LaYPt2 [Amm2] by r2SCAN -> 5d-projected electron count per Pt site in the occupied bands 9.0, occupied Pt 5d band centre relative to E_F -3.39 eV